Calculated properties

Within r²SCAN, the (001) surface plane of YNbSi (space group P4/nmm) is found to have a work function Φ of 2.38 eV. Within r²SCAN, the (01-15) surface of Y2Rh3Ge (space group R-3m) is found to have a work function Φ of 3.56 eV.